Calculated properties

According to ωB97M-V/SMD//B3LYP-D4 with no outer waters, the aqueous conversion of [Ga(C6H4O2)2(H2O)]⁻ (trigonal bipyramidal, singlet, ligand bound by 4 phenolic O) to [Ga(C6H4O2)2(H2O)2]⁻ (octahedral, singlet, ligand bound by 4 phenolic O) (balanced by liquid water; ligand, in any protonation state: catecholate) (remark: not checked against measurements) has a standard Gibbs energy change at 25 °C of 4.6 kJ/mol.

At the LC-ωPBE-D3(BJ)/SMD//B3LYP-D4 with no outer waters level, the aqueous conversion of [Ce(HO2)2(H2O)5]²⁺ (distorted tricapped trigonal prismatic, singlet, ligand bound by 2 O and 2 OH, protonated at coordinated O ×2) to [Ce(HO2)2(H2O)6]²⁺ (bicapped square antiprismatic, singlet, ligand bound by 2 O and 2 OH, protonated at coordinated O ×2) (balanced by liquid water; ligand, in any protonation state: peroxide) (remark: not checked against measurements) shows a standard Gibbs energy change at 25 °C of 9.9 kJ/mol.

At the r2SCAN-D4/SMD//B3LYP-D4 with no outer waters level, the aqueous conversion of [VO2(C4H4O6)(H2O)]⁻ (distorted trigonal bipyramidal, singlet, ligand bound by 1 alcohol O and 1 carboxyl O, protonated at alcohol O and carboxyl O) to [VO(C4H4O6)(OH)2]⁻ (trigonal bipyramidal, singlet, ligand bound by 1 alcohol O and 1 carboxyl O, protonated at alcohol O and carboxyl O) (balanced by liquid water; ligand, in any protonation state: L-tartrate) (remark: not checked against measurements) shows a standard Gibbs energy change at 25 °C of -7.3 kJ/mol.

According to LC-ωPBE-D3(BJ)/SMD//B3LYP-D4 with no outer waters, the aqueous conversion of [Zr(NO3)(OH)3(H2O)2] (distorted octahedral, singlet, ligand bound by 1 O) to [Zr(NO3)(OH)3(H2O)3] (capped octahedral, singlet, ligand bound by 1 O) (balanced by liquid water; ligand, in any protonation state: nitrate) (remark: not checked against measurements) has a standard Gibbs energy change at 25 °C of 29.8 kJ/mol.

According to PBE0-D3(BJ)/SMD//B3LYP-D4 with no outer waters, the aqueous conversion of [Ce(C2O4)(OH)(H2O)4] (distorted capped trigonal prismatic, doublet, ligand bound by 2 carboxyl O) to [Ce(C2O4)(OH)(H2O)3] (octahedral, doublet, ligand bound by 2 carboxyl O) (balanced by liquid water; ligand, in any protonation state: oxalate) (remark: not checked against measurements; a structure keeps a stray imaginary mode) has a standard Gibbs energy change at 25 °C of 7.5 kJ/mol.

At the LC-ωPBE-D3(BJ)/SMD//B3LYP-D4 with no outer waters level, the aqueous conversion of [Ca(HO2)(H2O)6]⁺ (distorted dodecahedral, singlet, ligand bound by 1 O and 1 OH, protonated at coordinated O) to [Ca(HO2)(H2O)7]⁺ (square antiprismatic, singlet, ligand bound by 1 OH, protonated at coordinated O) (balanced by liquid water; ligand, in any protonation state: peroxide) (remark: not checked against measurements) shows a standard Gibbs energy change at 25 °C of 10.8 kJ/mol.

At the PBE0-D3(BJ)/SMD//B3LYP-D4 with no outer waters level, the aqueous conversion of [Fe(C3H4N2)(OH)(H2O)4]⁺ (octahedral, quintet, ligand bound by 1 ring N, protonated at ring N) to [Fe(C3H4N2)(OH)(H2O)3]⁺ (trigonal bipyramidal, quintet, ligand bound by 1 ring N, protonated at ring N) (balanced by liquid water; ligand, in any protonation state: imidazole) (remark: not checked against measurements) shows a standard Gibbs energy change at 25 °C of -11.3 kJ/mol.

At the r2SCAN-D4/SMD//B3LYP-D4 with no outer waters level, the aqueous conversion of [Mn(OH)3(H2O)3] (octahedral, quintet) to [Mn(OH)3(H2O)] (square planar, quintet) (balanced by liquid water) (remark: not checked against measurements) shows a standard Gibbs energy change at 25 °C of 13.9 kJ/mol.

According to LC-ωPBE-D3(BJ)/SMD//B3LYP-D4 with no outer waters, the aqueous conversion of [Ru(C6H6O7)(H2O)4]⁺ (octahedral, doublet, ligand bound by 1 alcohol O and 1 carboxyl O, protonated at carboxyl O ×2) to [Ru(C6H6O7)(H2O)3]⁺ (octahedral, doublet, ligand bound by 1 alcohol OH and 2 carboxyl O, protonated at carboxyl O and coordinated alcohol O) (balanced by liquid water; ligand, in any protonation state: citrate) (remark: not checked against measurements) has a standard Gibbs energy change at 25 °C of -12.5 kJ/mol.

According to r2SCAN-D4/SMD//B3LYP-D4 with no outer waters, the aqueous conversion of [Hf(C6H5O7)(OH)(H2O)3] (distorted capped trigonal prismatic, singlet, ligand bound by 1 alcohol O and 2 carboxyl O, protonated at carboxyl O) to [Hf(C6H6O7)(OH)2(H2O)2] (pentagonal bipyramidal, singlet, ligand bound by 1 alcohol OH and 2 carboxyl O, protonated at carboxyl O and coordinated alcohol O) (balanced by liquid water; ligand, in any protonation state: citrate) (remark: not checked against measurements) has a standard Gibbs energy change at 25 °C of 11.8 kJ/mol.

At the LC-ωPBE-D3(BJ)/SMD//B3LYP-D4 with no outer waters level, the aqueous conversion of [CdCl2(OH)(H2O)2]⁻ (trigonal bipyramidal, singlet) to [CdCl2(OH)]⁻ (trigonal planar, singlet) (balanced by liquid water) (remark: not checked against measurements) shows a standard Gibbs energy change at 25 °C of -6.0 kJ/mol.

At the ωB97M-V/SMD//B3LYP-D4 with no outer waters level, the aqueous conversion of [CeF2(OH)(H2O)2] (distorted trigonal bipyramidal, doublet) to [CeF2(OH)(H2O)] (tetrahedral, doublet) (balanced by liquid water) (remark: not checked against measurements) shows a standard Gibbs energy change at 25 °C of 3.9 kJ/mol.

According to PBE0-D3(BJ)/SMD//B3LYP-D4 with no outer waters, the aqueous conversion of [Bi(NH3)2(H2O)6]³⁺ (dodecahedral, singlet) to [Bi(NH3)2(H2O)4]³⁺ (pentagonal pyramidal, singlet) (balanced by liquid water) (remark: not checked against measurements) has a standard Gibbs energy change at 25 °C of 3.7 kJ/mol.

According to LC-ωPBE-D3(BJ)/SMD//B3LYP-D4 with no outer waters, the aqueous conversion of [Si(C6H4O2)2(OH)]⁻ (trigonal bipyramidal, singlet, ligand bound by 4 phenolic O) to [Si(C6H4O2)(C6H5O2)(OH)2]⁻ (trigonal bipyramidal, singlet, ligand bound by 3 phenolic O, protonated at phenolic O) (balanced by liquid water; ligand, in any protonation state: catecholate) (remark: not checked against measurements) has a standard Gibbs energy change at 25 °C of 31.6 kJ/mol.

According to PBE0-D3(BJ)/SMD//B3LYP-D4 with no outer waters, the aqueous conversion of [Sn(C3H4N2)(H2O)3]²⁺ (distorted seesaw, singlet, ligand bound by 1 ring N, protonated at ring N) to [Sn(C3H4N2)(H2O)5]²⁺ (pentagonal pyramidal, singlet, ligand bound by 1 ring N, protonated at ring N) (balanced by liquid water; ligand, in any protonation state: imidazole) (remark: not checked against measurements) has a standard Gibbs energy change at 25 °C of 17.6 kJ/mol.

According to LC-ωPBE-D3(BJ)/SMD//B3LYP-D4 with no outer waters, the aqueous conversion of [Cu(C5H5N)(H2O)2]⁺ (distorted T-shaped, singlet, ligand bound by 1 ring N) to [Cu(C5H5N)(H2O)3]⁺ (tetrahedral, singlet, ligand bound by 1 ring N) (balanced by liquid water; ligand, in any protonation state: pyridine) (remark: not checked against measurements) has a standard Gibbs energy change at 25 °C of 10.4 kJ/mol.

At the r2SCAN-D4/SMD//B3LYP-D4 with no outer waters level, the aqueous conversion of [VO(H2O)5]²⁺ (octahedral, doublet) to [VO(H2O)4]²⁺ (square pyramidal, doublet) (balanced by liquid water) (remark: not checked against measurements) shows a standard Gibbs energy change at 25 °C of 28.2 kJ/mol.

At the LC-ωPBE-D3(BJ)/SMD//B3LYP-D4 with no outer waters level, the aqueous conversion of [Hg(NH3)(H2O)5]²⁺ (distorted octahedral, singlet) to [Hg(NH3)(H2O)4]²⁺ (trigonal bipyramidal, singlet) (balanced by liquid water) (remark: not checked against measurements) shows a standard Gibbs energy change at 25 °C of -3.0 kJ/mol.

According to ωB97M-V/SMD//B3LYP-D4 with no outer waters, the aqueous conversion of [TiF(OH)4]⁻ (trigonal bipyramidal, singlet) to [TiOF(OH)2(H2O)]⁻ (trigonal bipyramidal, singlet) (balanced by liquid water) (remark: not checked against measurements) has a standard Gibbs energy change at 25 °C of 9.6 kJ/mol.

At the PBE0-D3(BJ)/SMD//B3LYP-D4 with no outer waters level, the aqueous conversion of [Cd(C2H8N2)(H2O)4]²⁺ (octahedral, singlet, ligand bound by 2 amine N) to [Cd(C2H8N2)(H2O)3]²⁺ (trigonal bipyramidal, singlet, ligand bound by 2 amine N) (balanced by liquid water; ligand, in any protonation state: ethylenediamine) (remark: not checked against measurements) shows a standard Gibbs energy change at 25 °C of 4.3 kJ/mol.

At the PBE0-D3(BJ)/SMD//B3LYP-D4 with no outer waters level, the aqueous conversion of [MoO2(C2H5O2)(OH)(H2O)] (distorted octahedral, singlet, ligand bound by 1 alcohol O and 1 alcohol OH, protonated at coordinated alcohol O) to [MoO2(C2H6O2)(OH)2] (trigonal bipyramidal, singlet, ligand bound by 1 alcohol OH, protonated at alcohol O and coordinated alcohol O) (balanced by liquid water; ligand, in any protonation state: ethylene glycol) (remark: not checked against measurements) shows a standard Gibbs energy change at 25 °C of 7.8 kJ/mol.

At the PBE0-D3(BJ)/SMD//B3LYP-D4 with no outer waters level, the aqueous conversion of [Au(C2O4)(OH)(H2O)] (square planar, singlet, ligand bound by 2 carboxyl O) to [Au(C2HO4)(OH)2(H2O)] (square planar, singlet, ligand bound by 1 carboxyl O, protonated at carboxyl O) (balanced by liquid water; ligand, in any protonation state: oxalate) (remark: not checked against measurements) shows a standard Gibbs energy change at 25 °C of 20.6 kJ/mol.

At the ωB97M-V/SMD//B3LYP-D4 with 12 explicit outer waters and a learned potential's vibrations level, the aqueous conversion of [VOF3(OH)(H2O)]⁻ (octahedral, singlet) to [VOF3(OH)]⁻ (trigonal bipyramidal, singlet) (balanced by liquid water) (remark: not checked against measurements; unsure by about 10 kJ/mol) shows a standard Gibbs energy change at 25 °C of 9.0 kJ/mol.

At the LC-ωPBE-D3(BJ)/SMD//B3LYP-D4 with no outer waters level, the aqueous conversion of [Pd(C2H7NO)(H2O)2]²⁺ (square planar, singlet, ligand bound by 1 alcohol OH and 1 amine N, protonated at coordinated alcohol O) to [Pd(C2H7NO)(H2O)3]²⁺ (square planar, singlet, ligand bound by 1 amine N, protonated at alcohol O) (balanced by liquid water; ligand, in any protonation state: ethanolamine) (remark: not checked against measurements) shows a standard Gibbs energy change at 25 °C of 13.2 kJ/mol.